First-principles data

formula, symmetry, theory, result
In2SnTe, I-42d, r2SCANh, computed lowest direct bandgap 0.45 eV; theoretical density 5.46 g cm⁻³; energy relative to competing phases -4 meV/atom
Sc2AsSe (10-14), R-3m, r2SCAN meta-GGA, vacuum work function 3.3 eV
CsK2Sb, Fm-3m, r2SCAN+rVV10, volume per atom 39 A^3/atom
Li3Ba2MgSb4, P-4m2, r2SCAN+rVV10, E_f -0.9 eV/atom